crystal & space group & theory & calculated energy band gap [eV] \\
\hline
elemental chlorine & I4̄3m & HSE06+D3 & 3.64 \\